BiIrSc (F-43m, No. 216) / PET-OMAD-S (machine-learned potential) / shear modulus (VRH average) 31.52 GPa / E_VRH 86.60 GPa / elastic stiffness coefficient c11 166.7 GPa / elastic stiffness coefficient c12 88.31 GPa / elastic stiffness coefficient c44 27.23 GPa / ν_H 0.374
HfTi3Ru2 (Amm2) / MACE-MPA-0 (machine-learned potential) / shear modulus (VRH average) 65.85 GPa / E_VRH 174.8 GPa / maximum phonon frequency at Γ (simulation cell) 292.0 cm^-1 / ΔH_mix relative to Hf2Ru (I4/mmm) and Ti2Ru (I4/mmm) 28.18 meV per atom / ν_H 0.327 / longitudinal sound speed in the polycrystalline material 5.325 km s⁻¹
rock-salt ScP / DFT-PBEsol / shear modulus (VRH average) 65.53 GPa / E_VRH 162.4 GPa / elastic stiffness coefficient c11 238.1 GPa / elastic stiffness coefficient c12 36.69 GPa / elastic stiffness coefficient c44 48.83 GPa / ν_H 0.239
Al2Mo3CrV6 (I4mm, No. 107) / SevenNet-l3i5 (machine-learned potential) / shear modulus (VRH average) 51.03 GPa / E_VRH 140.5 GPa / maximum phonon frequency at Γ (simulation cell) 348.0 cm^-1 / ΔH_mix relative to V3Cr2Al (P4/mmm) and V3Mo2Al (P4/mmm) 21.60 meV per atom / ν_H 0.377 / longitudinal sound speed in the polycrystalline material 6.172 km s⁻¹
NiPd2Sb6 (P-31m, No. 162) / MACE-MPA-0 (machine-learned potential) / shear modulus (VRH average) 30.41 GPa / E_VRH 80.63 GPa / elastic stiffness coefficient c11 113.6 GPa / elastic stiffness coefficient c12 54.93 GPa / elastic stiffness coefficient c13 66.57 GPa / elastic stiffness coefficient c33 92.43 GPa
Al7Ag4 (C2/m, No. 12) / SevenNet-l3i5 (machine-learned potential) / shear modulus (VRH average) 15.20 GPa / E_VRH 42.99 GPa / ν_H 0.414 / longitudinal sound speed in the polycrystalline material 4.325 km s⁻¹ / isotropic aggregate V_S 1.657 km s⁻¹ / Debye temperature Θ_D from the average sound velocity 218.0 K
IrLu6O12 (R-3, No. 148) / hybrid DFT (HSE06) / shear modulus (VRH average) 71.62 GPa / E_VRH 187.1 GPa / elastic stiffness coefficient c11 248.8 GPa / elastic stiffness coefficient c12 130.7 GPa / elastic stiffness coefficient c13 103.9 GPa / elastic stiffness coefficient c33 273.7 GPa
RhHfAs (Pnma, No. 62) / PET-OMAD-S (machine-learned potential) / shear modulus (VRH average) 75.96 GPa / E_VRH 200.5 GPa / ν_H 0.320 / longitudinal sound speed in the polycrystalline material 4.810 km s⁻¹ / isotropic aggregate V_S 2.476 km s⁻¹ / Debye temperature Θ_D from the average sound velocity 328.2 K
Al2PtBa (R3m, No. 160) / SevenNet-0 (machine-learned potential) / shear modulus (VRH average) 24.03 GPa / E_VRH 63.59 GPa / elastic stiffness coefficient c11 131.0 GPa / elastic stiffness coefficient c12 62.60 GPa / elastic stiffness coefficient c13 31.15 GPa / elastic stiffness coefficient c33 69.15 GPa
InPd2Ca2 (C2/c, No. 15) / PET-OMAD-S (machine-learned potential) / shear modulus (VRH average) 24.75 GPa / E_VRH 65.67 GPa / ν_H 0.327 / longitudinal sound speed in the polycrystalline material 3.982 km s⁻¹ / isotropic aggregate V_S 2.020 km s⁻¹ / Debye temperature Θ_D from the average sound velocity 239.4 K
AlCuAgTi (P4mm, No. 99) / EAM (force field) / shear modulus (VRH average) 31.62 GPa / E_VRH 85.95 GPa / elastic stiffness coefficient c11 167.2 GPa / elastic stiffness coefficient c12 66.84 GPa / elastic stiffness coefficient c13 90.60 GPa / elastic stiffness coefficient c33 104.2 GPa
Cu5Co3 (R-3m, No. 166) / MEAM (force field) / shear modulus (VRH average) 62.06 GPa / E_VRH 167.0 GPa / elastic stiffness coefficient c11 281.6 GPa / elastic stiffness coefficient c12 134.9 GPa / elastic stiffness coefficient c13 128.8 GPa / elastic stiffness coefficient c33 275.5 GPa
Ru5NiPt2 (C2/m) / MACE-MPA-0 (machine-learned potential) / shear modulus (VRH average) 158.5 GPa / E_VRH 405.0 GPa / maximum phonon frequency at Γ (simulation cell) 191.9 cm^-1 / ΔH_mix relative to Ru5Pt3 (C2/m) and Ru5Ni3 (C2/m) 4.375 meV per atom / ν_H 0.278 / longitudinal sound speed in the polycrystalline material 6.031 km s⁻¹
Cd3Zn2SSe4 (R3m) / DFT-PBEsol / shear modulus (VRH average) 19.55 GPa / E_VRH 52.71 GPa / elastic stiffness coefficient c11 87.14 GPa / elastic stiffness coefficient c12 42.68 GPa / elastic stiffness coefficient c13 39.87 GPa
Ni6Au5PdCo2 (C2, No. 5) / EAM (force field) / shear modulus (VRH average) 34.96 GPa / E_VRH 97.13 GPa / maximum phonon frequency at Γ (simulation cell) 244.0 cm^-1 / ΔH_mix relative to CoPd3Ni3 (Imm2) and CoAu3Ni3 (Imm2) -9.350 meV per atom / ν_H 0.389 / longitudinal sound speed in the polycrystalline material 3.752 km s⁻¹
Ag2KRbCl6 (P-1, No. 2) / DFT (r2SCAN) / shear modulus (VRH average) 6.97 GPa / E_VRH 18.09 GPa / ΔH_mix relative to KAgCl3 (C2/c) and RbAgCl3 (C2/c) -0.444 meV per atom / ν_H 0.297 / longitudinal sound speed in the polycrystalline material 2.743 km s⁻¹ / isotropic aggregate V_S 1.474 km s⁻¹
LiNaB12C2 (Pm, No. 6) / DFT-PBEsol / shear modulus (VRH average) 182.3 GPa / E_VRH 417.6 GPa / maximum phonon frequency at Γ (simulation cell) 1469 cm^-1 / ΔH_mix relative to LiB6C (Amm2) and NaB6C (Amm2) 0.371 meV per atom / ν_H 0.145 / longitudinal sound speed in the polycrystalline material 13.30 km s⁻¹
Pt3Cr (P6_3/mmc, No. 194) / MACE-MPA-0 (machine-learned potential) / shear modulus (VRH average) 94.23 GPa / E_VRH 248.9 GPa / elastic stiffness coefficient c11 393.5 GPa / elastic stiffness coefficient c12 178.6 GPa / elastic stiffness coefficient c13 144.7 GPa / elastic stiffness coefficient c33 365.5 GPa
PtFeHf4 (P4/mcc, No. 124) / PET-OMat-S (machine-learned potential) / shear modulus (VRH average) 31.95 GPa / E_VRH 88.96 GPa / elastic stiffness coefficient c11 200.2 GPa / elastic stiffness coefficient c12 155.6 GPa / elastic stiffness coefficient c13 80.23 GPa / elastic stiffness coefficient c33 212.2 GPa
spinel Mg2GeO4 / rigid-ion Morse (force field) / shear modulus (VRH average) 85.22 GPa / E_VRH 219.1 GPa / elastic stiffness coefficient c11 257.1 GPa / elastic stiffness coefficient c12 127.0 GPa / elastic stiffness coefficient c44 102.1 GPa / ν_H 0.286 [lab value: shear modulus = 110 GPa (spinel, single crystal, 298 K), C11 = 300 GPa (spinel, single crystal, 298 K), C12 = 118 GPa (spinel, single crystal, 298 K), C44 = 126 GPa (spinel, single crystal, 298 K)]
Al3PtTa2 (P6_3/mmc, No. 194) / PET-OMat-S (machine-learned potential) / shear modulus (VRH average) 100.1 GPa / E_VRH 252.0 GPa / elastic stiffness coefficient c11 300.7 GPa / elastic stiffness coefficient c12 87.87 GPa / elastic stiffness coefficient c13 116.2 GPa / elastic stiffness coefficient c33 325.3 GPa
Ga3InSe4 (Cm, No. 8) / SevenNet-l3i5+D3(BJ) (machine-learned potential) / shear modulus (VRH average) 12.96 GPa / E_VRH 34.29 GPa / ν_H 0.323
SrCoSi (P4/nmm) / SevenNet-0 (machine-learned potential) (remark: doubtful: it relaxed to a cell whose proportions differ from the given one's by over 8%) / shear modulus (VRH average) 20.74 GPa / E_VRH 52.66 GPa / elastic stiffness coefficient c11 98.94 GPa / elastic stiffness coefficient c12 28.76 GPa / elastic stiffness coefficient c13 25.19 GPa / elastic stiffness coefficient c33 34.72 GPa
NbAu2 (Cmcm) / PET-MAD-S 1.6 (machine-learned potential) / shear modulus (VRH average) 58.47 GPa / E_VRH 156.4 GPa / ν_H 0.338 / longitudinal sound speed in the polycrystalline material 3.929 km s⁻¹ / isotropic aggregate V_S 1.945 km s⁻¹ / Debye temperature Θ_D from the average sound velocity 250.7 K
TaFeMg2O6 (R3, No. 146) / SevenNet-0 (machine-learned potential) (remark: not the ground state) / shear modulus (VRH average) 71.02 GPa / E_VRH 184.7 GPa / elastic stiffness coefficient c11 263.3 GPa / elastic stiffness coefficient c12 117.0 GPa / elastic stiffness coefficient c13 96.48 GPa / elastic stiffness coefficient c33 244.3 GPa
RhTa5 (P4/mmm, No. 123) / PET-OMAD-S (machine-learned potential) / shear modulus (VRH average) 50.16 GPa / E_VRH 138.8 GPa / elastic stiffness coefficient c11 245.7 GPa / elastic stiffness coefficient c12 195.4 GPa / elastic stiffness coefficient c13 162.0 GPa / elastic stiffness coefficient c33 261.4 GPa
CoCu2Al4 (C2/m) / EAM (force field) (remark: doubtful: it relaxed to a cell whose proportions differ from the given one's by over 8%) / shear modulus (VRH average) 35.93 GPa / E_VRH 96.15 GPa / ν_H 0.338 / longitudinal sound speed in the polycrystalline material 5.542 km s⁻¹ / isotropic aggregate V_S 2.742 km s⁻¹ / Debye temperature Θ_D from the average sound velocity 375.0 K
Cu2GeSTe2 (Imm2, No. 44) / PET-MAD-S 1.6 (machine-learned potential) / shear modulus (VRH average) 22.16 GPa / E_VRH 59.10 GPa / ν_H 0.333 / longitudinal sound speed in the polycrystalline material 3.959 km s⁻¹ / isotropic aggregate V_S 1.980 km s⁻¹ / Debye temperature Θ_D from the average sound velocity 229.8 K
Al3Rh (Pnma, No. 62) / PET-OMat-S (machine-learned potential) / shear modulus (VRH average) 45.69 GPa / E_VRH 122.1 GPa / maximum phonon frequency at Γ (simulation cell) 410.8 cm^-1 / ν_H 0.336 / longitudinal sound speed in the polycrystalline material 6.228 km s⁻¹ / isotropic aggregate V_S 3.097 km s⁻¹
Sn2CuNiPd4 (Pmmm, No. 47) / SevenNet-l3i5 (machine-learned potential) / shear modulus (VRH average) 39.80 GPa / E_VRH 108.7 GPa / ν_H 0.365
Al3ScN4 (P-43m, No. 215) / DFT (LDA) / shear modulus (VRH average) 83.63 GPa / E_VRH 218.4 GPa / ΔH_mix relative to AlN (F-43m) and ScN (F-43m) 87.06 meV per atom / ν_H 0.306 / longitudinal sound speed in the polycrystalline material 9.361 km s⁻¹ / isotropic aggregate V_S 4.952 km s⁻¹
ZnHg2MgTe4 (R3m, No. 160) / PET-MAD-S 1.6 (machine-learned potential) / shear modulus (VRH average) 13.80 GPa / E_VRH 37.11 GPa / elastic stiffness coefficient c11 61.74 GPa / elastic stiffness coefficient c12 30.23 GPa / elastic stiffness coefficient c13 25.58 GPa / elastic stiffness coefficient c33 71.70 GPa